DFT results

An O atom (neighbours In at 2.12 Å (which has 6 O), In at 2.16 Å (5 O), In at 2.20 Å (7 O), In at 2.27 Å (6 O)) in amorphous indium-gallium oxide (2:1 In:Ga) (pristine, quenched model 2, 1 eV broadening, energies calibrated against the measured ZnO peak) was studied in r2SCAN with half a core hole (remark: such values missed their lab check; a learned potential made the glass), where its onset energy of the oxygen K-edge NEXAFS spectrum at the 0.25 Mb level equals 531.55 eV, its center of gravity of the O K-edge absorption from 528 to 548 eV equals 538.67 eV, its O K-edge XAS peak position (1st of 3 peaks) equals 533.4 eV, its O K-edge NEXAFS peak energy (2nd peak out of 3) equals 538.2 eV and its position of the 3rd of 3 oxygen K-edge X-ray absorption peaks equals 545.2 eV.

F-43m ZnSe with [Cu_Zn] = 1.4×10²¹ cm⁻³ (6.25% of Zn sites) (without spin-orbit coupling, periodic arrangement of neutral dopant atoms, undoped bulk r2SCAN cell dimensions) was studied in r2SCAN (remark: not checked against measurements), where its doping-induced valence band edge shift (aligned at the host cores) equals 0.295 eV, its remaining spectral weight at the top of the valence band equals 77 %, its VBM weight on Cu equals 26 %, its shift of the conduction band minimum on doping, referenced to the host atomic cores equals 0.084 eV, its spectral weight P<sub>Km</sub>(k) of the conduction band edge state equals 99 % and its fraction of the conduction band edge state on copper equals 1.9 %.